First-principles data

At the DFT-HSE06 level, the (010) surface of double perovskite Ca2FeOsO6 (space group P21/c) (8.3 Å film) (remark: doubtful) shows an electron affinity of 4.54 eV.